Q: What does r²SCAN give for RbBi3O4I2 in Amm2?
A: The energy above the convex hull is 41 meV/atom, the E_coh is 3.44 eV per atom, the ρ is 7.15 g cm⁻³ and the ΔE_f with SOC is -1.164 eV per atom.

Q: What does r2SCAN+rVV10 give for Rb3K2InBr6 in C2/m?
A: The ratio of bulk to shear moduli (K/G) is 2.30, the longitudinal elastic wave velocity (v_l) is 2.82 km s⁻¹, the transverse speed of sound is 1.48 km s⁻¹, the average speed of sound is 1.66 km s⁻¹, the T_D is 147 K and the minimum lattice thermal conductivity is 0.29 W/m-K.

Q: What does r2SCAN+rVV10 give for C16H13FO3S in P-1?
A: The energy above the convex hull is 232 meV/atom, the E_coh is 5.10 eV per atom and the ρ is 1.54 g cm⁻³.

Q: What does r²SCAN give for CdPd2Dy2 in P4/mbm?
A: The number of electrons in occupied 5d states per Dy atom is 2.1, the occupied Dy 5d band center relative to the Fermi level is -2.39 eV, the number of electrons in occupied 4d states per Pd atom is 9.3, the occupied Pd 4d band center relative to the Fermi level is -3.49 eV, the number of electrons in occupied 4d states per Cd atom is 9.9 and the occupied Cd 4d band center relative to the Fermi level is -8.90 eV.

Q: What does r2SCAN+U shifted to the HSE06 gap give for BaMoAs2O8 in P-3?
A: The calculated absorption onset relative to the band gap is 0.10 eV, the direct absorption edge (α = 10 μm⁻¹) is 4.07 eV, the direct optical absorption coefficient α at λ = 589 nm is 0.00 per μm and the ideal solar conversion efficiency of a 0.5 micron thick PV cell without phonon-assisted absorption is 4.6 %.

Task: estimate the r²SCAN result for PdZr4Mg in P4/mmm.
Answer: bulk modulus 83 GPa

Q: What does r²SCAN give for NaCaBiF6 in P3?
A: The m_e* in the ab plane is 1.1 m₀ and the electron mass parallel to the c-axis is 0.76 m₀.

Q: What does r²SCAN give for BaHg2Tl2 in P42/mnm?
A: The Ba 5d partial density of states at the Fermi level per eV per Ba atom is 0.61, the Hg 5d partial density of states at the Fermi level per eV per Hg atom is 0.011, the Tl 6s partial density of states at the Fermi level per eV per Tl atom is 0.052 and the Tl 6p partial density of states at the Fermi level per eV per Tl atom is 0.41.

Task: estimate the r2SCAN+rVV10 result for the 119Sn Mössbauer spectrum of C8H4O4Sn in C2.
Answer: Sn Mössbauer shift δ (w.r.t. CaSnO3 or SnO2) 3.44 mm/s, quadrupole splitting (QS) at the Sn site 1.77 mm/s, principal EFG component V_zz at the Sn site -20.8 ×10²¹ V/m² and η_Q(Sn) 0.39

Task: estimate the r2SCAN+rVV10 result for C6H8Br2O2S in P-1.
Answer: electron effective mass m* 1.10 m₀

Q: What does r²SCAN give for GaNiMg14 in Amm2?
A: The size of the Ga NMR quadrupolar coupling C_Q is 8.15 MHz and the Ga NQR frequency ν_NQR (highest line) is 4.54 MHz.

Q: What does r2SCAN+rVV10 give for OsHgNaO4 in Cmcm?
A: The ΔE to next VB (same spin) is 0.00 eV.